r2SCAN+rVV10 gives a-La$_{0.81}$Si$_{0.19}$O$_{1.595}$ (remark: a learned potential made the glass) a ρ of 5.78 g/cm^3.
r2SCAN+rVV10 gives a-Si$_{0.5}$Y$_{0.29}$La$_{0.21}$O$_{1.75}$ (remark: a learned potential made the glass) an average Born dynamical charge of lanthanum of 4.02 e, an average Born dynamical charge of oxygen of -2.00 e, an average Born dynamical charge of silicon of 3.18 e and an average Born dynamical charge of yttrium of 3.70 e.